Simulation summary

## Hf2TiMoSi4 [Pmmm], at 16 GPa
r2SCAN meta-GGA results
distance from molybdenum to the furthest atom in its first coordination sphere: 2.811 Å
change in cell volume: -9.165 %

## AgIrMoW [Pmm2, #25], +0.8% strain applied along the [100] axis
DFT-LDA results
distance from molybdenum to the furthest atom in its first coordination sphere: 2.820 Å
average transverse strain: -0.207 %

## Zr2TiMoS8 [P2/m], +2% uniaxial strain along [100]
rev-vdW-DF2 results
distance from molybdenum to the furthest atom in its first coordination sphere: 2.471 Å
average transverse strain: -0.337 %

## monoclinic tantalum tungsten molybdenum phosphide (TaWMo₂P₄) [Cm, #8], (100) in-plane biaxial strain of -2%
DFT (PBE) results
distance from molybdenum to the furthest atom in its first coordination sphere: 2.515 Å
ε<sub>zz</sub> (z normal to the (100) plane): 1.111 %

## Mo<sub>4</sub>SSe<sub>7</sub> [Pm, #6], +1% strain applied along the [100] axis
r2SCAN+D3(BJ) results
distance from molybdenum to the furthest atom in its first coordination sphere: 2.544 Å
average transverse strain: -0.200 %

## Mo<sub>3</sub>TiS<sub>4</sub>Se<sub>4</sub> [Pmm2, #25], biaxially strained by +1% in the (010) plane
r2SCAN+rVV10 results
distance from molybdenum to the furthest atom in its first coordination sphere: 2.535 Å
ε<sub>zz</sub> (z normal to the (010) plane): -0.462 %

## MoO3, sheet, +1% uniaxial strain in its plane, at right angles to a shortest lattice vector
DFT (PBE) results
remark: doubtful
distance from molybdenum to the furthest atom in its first coordination sphere: 2.235 Å